DFT results

calcium bismuth zirconium oxide (CaBi2ZrO6) (space group R3, #146), pressure: 8 GPa by PBEsol -> calculated VBM–CBM gap 2.97 eV
CdSn2Zn3O6 (space group P4mm) by rev-vdW-DF2 -> calculated VBM–CBM gap 0.00 eV